learned potential, on a structure that it relaxed and DFT didn't gives the (101̄) face of Ru₃Ga (space group C2/m) a CO adsorption energy from a machine learning potential (structure relaxed with that potential, not DFT) of -1.86 eV. learned potential, on a structure that it relaxed and DFT didn't predicts that the (101̄0) face of IrPtSn₂ (space group P3̄m1) has a CO adsorption energy from a machine learning potential (structure relaxed with that potential, not DFT) of -1.26 eV.